Computed values

1. LaGa2 (P6/mmm): PBE net spin moment 0.00 μB per atom
2. trigonal Ba1 H8 Ir1 Mg2 (P3̄m1, no. 164): r2SCAN+rVV10 average volume per atom 11.1 Å^3/atom